Calculated properties

reaction NH3* + O* → NH2* + OH* on Ir(111) precovered with 6.8 CN per nm², supercell area of 1.03 nm²; optB88-vdW//rev-vdW-DF2 (remark: the same calculation in rev-vdW-DF2 missed its lab check on clean surfaces' barriers; the layer rearranges into a higher form than its reference, and a lower one may exist; the search may have missed a lower arrangement of the layer); transition-state energy relative to the separately adsorbed reactants: 1.50 eV; reverse activation barrier from the separately adsorbed products: 0.50 eV; difference in gas-referenced transition-state energy between the covered and clean surfaces (covered − clean): 0.16 eV
reaction Rh(EtCp)(chd)* + O* → Rh(EtCp)* + cyclo[CH(O)CHCH2CH2CHCH]* on Rh(100), chd: 1,3-cyclohexadiene; rev-vdW-DF2 (remark: this method missed its lab check; the path may rise further; only an estimate, as no saddle converged); transition-state energy relative to the separately adsorbed reactants: 0.58 eV
reaction Ru(dmpd)2* + O* → Ru(CH3C(CH2)CHC(CH2)CH2)(dmpd)* + OH* on Ru(10-15) precovered with 5.9 O per nm², 1.69 nm² cell, dmpd: 2,4-dimethylpentadienyl; optB88-vdW//rev-vdW-DF2 (remark: the same calculation in rev-vdW-DF2 missed its lab check on clean surfaces' barriers; the layer rearranges into a higher form than its reference, and a lower one may exist; the search may have missed a lower arrangement of the layer); transition-state energy relative to the separately adsorbed reactants: 1.35 eV